Computed values

Cu8Si (I4/mmm) / PBEsol (remark: doubtful: the k-mesh, or the interpolation on it, may be too coarse) / electronic density of states near the Fermi level (within about 0.2 eV) 0.267 states/eV per atom
HfTi4MoSi4 (P4/m, tetragonal) / BEEF-vdW / electronic density of states near the Fermi level (within about 0.2 eV) 0.483 states/eV per atom